Calculated properties

At the LDA on r2SCAN+rVV10 geometries level, a substrate-free HfO2 film 6 cation layers thick, cut parallel to the (001) plane of the antipolar Pbca crystal (a × b × c = 10.0 × 5.2 × 5.0 Å for indexing, unterminated, 1 Si_Hf in a 52 Å² surface cell, dopants in the central cation layers) (remark: not checked against measurements) shows a dissolution energy of SiO2 (α-cristobalite) with formation of monoclinic HfO2 of 2.043 eV per Si and a doping-induced change in vacuum-level offset (absolute value) of 0.09 eV. According to DFT-HSE06, a dangling bond on a Si atom back-bonded to three Si atoms, with O added, near the interface between HfSiO4 and Si(001) (0.6 Å deep in Si, interface 2, bottom Si(001)/HfSiO4 interface) (remark: one site in one model; the passivant also bonds to other atoms) has a M_tot (spin) for charge state -1 of 0.00 Bohr magnetons, a shortest bond length of the O atom, to Si, charge state -1 of 1.633 Å and an IAO charge on the oxygen atom (q = -1) of -0.90 e. According to PBEsol ΔSCF on r2SCAN+rVV10 geometries, a surface Pt atom (bonded to H and 9 Pt; 0.1 Å above the adsorbate-free surface's top heavy atom; one of 3 alike) beside the adsorbed product of the step NH3 → NH2* + H* (NH3 dissociates at a bond to H) on bare Pt(111) (coverage 0.94 per nm²) (remark: the program warned about the relaxation's electronic state; the product may have lower forms) has an EB(Pt 4f7/2) (EF = 0, calibrated to one experimental line) of 70.84 eV and a Pt 4f7/2 BE shift from the substrate signal of -0.23 eV. According to PBEsol on HSE06 geometries, the model's only O atom bonded to two Al and two In in the amorphous Al2O3 in a stack of all-amorphous Al2O3-on-InGaZnO4 stack (remark: atoms' shifts narrowly missed their lab check; one small model of the interface) has an O 1s binding energy shift in the initial-state approximation, relative to the average binding energy in the interior of the amorphous Al2O3 of 0.72 eV. According to PBEsol ΔSCF on r2SCAN+rVV10 geometries, a surface Rh atom (bonded to 9 Rh, and to C and Ru of the adsorbate; 0.2 Å above the adsorbate-free surface's top heavy atom) beside intact adsorbed Ru(EtCp)2 on adsorbate-free Rh(111) (at a coverage of 1.01/nm²) (remark: its lab check passed, but had no case like this; partly dissociated, with a bond stretched by over 18%) has an EB(Rh 3d5/2) (EF = 0, calibrated to one experimental line) of 307.17 eV and a Rh 3d5/2 BE shift from the substrate signal of -0.05 eV. According to ωB97M-V//ωB97X-D3(BJ), the reaction Rh(hfac)(CO)2 + HCOOH → Rh(HCOO)(CO)2 + Hhfac in the gas phase (Hhfac: hexafluoroacetylacetone (enol), hfac: hexafluoroacetylacetonate) (remark: this method missed its lab check on transition metals' reaction enthalpies) has a 298 K reaction enthalpy of 52.3 kJ mol⁻¹, a reaction Gibbs energy ΔrG at 100 °C and 1 bar of 45.5 kJ mol⁻¹, a reaction Gibbs energy ΔrG at 200 °C and 1 bar of 43.2 kJ mol⁻¹, a reaction Gibbs energy ΔrG at 300 °C and 1 bar of 40.7 kJ mol⁻¹ and a reaction Gibbs energy ΔrG at 400 °C and 1 bar of 38.2 kJ mol⁻¹. At the CCSD(T)//ωB97X-D3(BJ) level, the gas-phase dissociative ionization e⁻ + Co(SiH3)(CO)3 → Co(SiH3)(CO)2⁺ (rearranged) + CO + 2 e⁻ (remark: not checked against measurements; some of this molecule's thresholds have a large triples correction; spin-contaminated) shows a 0 K thermochemical limit for the reaction of 9.14 eV. At the HISS level, Mn on Al's site in α-Al2O3 [R-3c] (net spin 4 μB at charge 0 and 5 μB at charge -1) (remark: this method missed its lab check) shows a trap level Et − Ev (−/0) of 4.23 eV and a trap depth Ec − Et (−/0) of 5.21 eV. According to r2SCAN with half a core hole, an O atom (neighbours Zn at 1.94 Å (which has 4 O), Zn at 1.94 Å (4 O), In at 2.14 Å (6 O); 3.61 Å from the defect) at an O vacancy (charge 0; the missing O was bonded to 1 In and 3 Zn; nearest metals In at 1.8 Å, Zn at 1.9 Å, Zn at 2.1 Å, Zn at 2.7 Å and Zn at 3.7 Å) in amorphous 5:1:6 indium-gallium-zinc oxide (remark: such values missed their lab check; a learned potential made the glass) has an O K-edge NEXAFS onset shift referenced to the same atom without the defect of -0.07 eV and a ΔE_centroid (O K-edge XAS, relative to the same atom without the defect) of 0.35 eV. According to ωB97M-V//ωB97X-D3(BJ), gaseous V(NHMe)4 (name: tetrakis(methylamido)vanadium) has an energy change of the cation on relaxation from the neutral geometry of -0.80 eV. According to r2SCAN ΔSCF on r2SCAN+rVV10 geometries, a Si atom (in SiH; bonded to H, and to 3 Pd of the surface) of the adsorbed product of the step SiH4 → SiH3* + H* on adsorbate-free Pd(111) (at a coverage of 0.95/nm²) (remark: not checked against measurements; the product may have lower forms) has a XPS chemical shift of Si 2p3/2 vs. Si bonded to 4 H in SiH4(g) (adsorbate-free surface work function added) of -1.97 eV, a silicon 2p3/2 chemical shift (initial-state part, relative to silicon bonded to 4 H in SiH4 vapour, after adding the work function of the surface without adsorbates) of 1.87 eV and a final-state (FS) term of the Si 2p3/2 CLS (ref. Si bound to 4 H in SiH4 gas, adsorbate-free surface WF added) of -3.84 eV. According to DFT-HSE06, the Ca_Ga–Li_Ga center in beta-gallium oxide (charge 0, spin 1/2, on the Ga site with 4 O at a mean 1.84 Å and the Ga site with 6 O at a mean 2.00 Å, about C1 symmetry, nucleus: Ga with 6 O at 1.92 to 2.18 Å, 2.18 Å from the atom with the most spin) (remark: the isotropic part lacks core polarization) has a principal value of A(⁶⁹Ga) closest to zero of -14.0 MHz, a middle principal value of A(⁶⁹Ga) by magnitude of -16.9 MHz and a gallium-69 hyperfine parameter along the principal axis of strongest coupling of -16.9 MHz. At the BEEF-vdW on rev-vdW-DF2 geometries level, an ordered monolayer of the carboxylic acid C7H6O2 (R-COOH → RCOO* + ½ H2, R = phenyl) on clean Ta-terminated θ-TaN(0001) (coverage 4.48 molecules nm⁻², 2 per surface cell) (remark: not checked against measurements) shows a substrate work function before coating of 5.26 eV. At the DFT-r2SCAN level, an extra Ga atom in amorphous La2O3 (charge +3, Fermi level at mid-gap, mean over cells' lowest sites) (remark: not checked against measurements; a learned potential made the glass; the glass settled further in some cells) shows an incorporation energy with respect to bulk Ga of -1.46 eV and an E_sol (ref. free Ga atom) of -4.30 eV. According to r2SCAN+rVV10, the band of the Ge-Si stretch of SiH bonded to two Cl and Ge (one mode per cell) at the reacting site after the step SiH2Cl2(g) → SiHCl2* + H* (at two bonded surface atoms (bare Ge and bare Ge)) on (110)-oriented germanium with hydrogen surface termination outside the reaction site (lateral cell size 1.4 nm²) (remark: not checked against measurements; the product may have lower forms) has an integrated IR absorption intensity per cell, polarised along the surface normal of 0.2 km/mol. According to DD-PBE0 on HSE06 geometries, the F_O–Ti_Zr center in monoclinic zirconia (charge 0, spin 1/2, on the O site with 3 Zr at a mean 2.09 Å, about C1 symmetry, nucleus: Zr with 7 O at 2.07 to 2.26 Å, 3.41 Å from the atom with the most spin) (remark: hardly checked against measurements for such a metal; the isotropic part lacks core polarization) has an axial hyperfine parameter b of ⁹¹Zr (defined by A∥ = a + 2b) of 0.23 MHz. At the harmonic transition-state theory on RPBE//rev-vdW-DF2 level, the dissociation step Al(N(CH3)2)Cl_ads → Al(N(CH3)2)_ads + Cl_ads at the Al/Ru-terminated (110) face of RuAl shows a log₁₀ of the forward rate constant kf (s⁻¹) at 200 °C of 6.4, a log₁₀ of the forward rate constant kf (s⁻¹) at 300 °C of 7.4, a log₁₀ of the forward rate constant kf (s⁻¹) at 400 °C of 8.1 and a log10 of the reverse rate constant in s⁻¹ at 300 °C, per site at unit coverages of 7.2. At the DFT-r2SCAN level, the Sr_Hf–Cu_i center in monoclinic hafnium oxide [P2_1/c] (most favourable atomic arrangement for each defect charge) (remark: not checked against measurements) shows a V_rel (q = 0) of 21.1 Å³. At the rev-vdW-DF2 level, an ordered monolayer of the carboxylic acid C5H10O2 (R-COOH → RCOO* + H*, R = butyl, H* on a surface anion) on unpassivated (110) face of rutile-structured TiO2 (coverage 5.23 molecules nm⁻², 2 per surface cell) (remark: not checked against measurements; sensitive to the slab's thickness; not every molecule is bonded to the surface; protons moved, so the layer isn't quite the equation's product) shows an energy of reaction per attached molecule starting from the unfunctionalised substrate and the gas (negative if downhill) of -1.58 eV and a monolayer formation energy per unit area from the uncoated surface and the gas (negative if favourable) of -8.3 eV/nm². According to LAK on r2SCAN geometries, an O atom (bonded to 2 In and 2 Zn; 3.43 Å from the defect) at an O vacancy (charge 0; the missing O was bonded to 3 In and 1 Zn; nearest metals Zn at 1.9 Å, In at 1.9 Å, In at 2.1 Å, In at 2.3 Å and Ga at 3.3 Å) in amorphous 2:1:3 indium-gallium-zinc oxide (remark: such values missed their lab check; a learned potential made the glass) has a C_Q (e²qQ/h) of ¹⁷O of 3.49 MHz. According to HSE06 on r2SCAN geometries, an O atom (bonded to 3 Ga; 3.81 Å from the defect) at an O vacancy holding two H (charge +2; as one H on metal and a hydroxyl; the missing O was bonded to 2 Ga and 1 Zn; nearest metals Ga at 1.7 Å, Zn at 2.0 Å, Ga at 2.5 Å, Zn at 2.9 Å and Ga at 3.1 Å) in amorphous GaZnO_x (Ga/Zn = 2/1) (remark: such values missed their lab check; a learned potential made the glass; includes a lasting rearrangement of the glass) has a C_Q (e²qQ/h) of ¹⁷O of 6.51 MHz. At the B3LYP-D4/C-PCM level, the second saddle point on the aqueous HF2⁻ cleavage path of the Si-Si bond of SiF3-SiH(SiH3)2 (cluster model of silicon) (3 further explicit waters, etchant at 1 mol/L, associative path; at this point: Si-F forms and H transfer) shows a r(Si–Si_leaving) of 2.366 Å, a magnitude of the imaginary wavenumber of 126 cm-1, a d(Si–F) of the forming bond of 2.402 Å and an entering group–reaction centre–leaving group angle of 79 degrees. According to PBEsol + non-self-consistent spin-orbit coupling on rescaled r2SCAN geometries, a free-standing 2.29 nm thick (110) film of PtAl2 [Fm-3m] (11 atomic layers, 300 K, current along [001]) (remark: not checked against measurements) has a Sharvin conductance per width GSh/W at a Fermi-level offset of -0.2 eV of 18.1 G₀/nm, a Sharvin conductance per width GSh/W at a Fermi-level offset of -0.1 eV of 18.4 G₀/nm, a Sharvin conductance per width GSh/W at a Fermi-level offset of +0.1 eV of 17.1 G₀/nm and a Sharvin conductance per width GSh/W at a Fermi-level offset of +0.2 eV of 15.9 G₀/nm. According to optB86b-vdW on r2SCAN geometries, Re migration by the vacancy mechanism in NiAl [Pm-3m] (on Al's site, paired with a vacancy of Al) (remark: not checked against measurements; in the lowest pair an atom of Ni has filled the Al vacancy and left its own site empty) has a vacancy–solute binding energy, positive for attraction of 0.32 eV.